Simulation summary

Task: estimate the Pollmann-Büttner model on r2SCAN+rVV10, with the ions' screening result for Sb3AsS6 (Pmc21, #26).
Answer: direct exciton binding energy including phonon screening 0.0031 eV and direct exciton radius aX (lattice polarisation included) 40.5 Å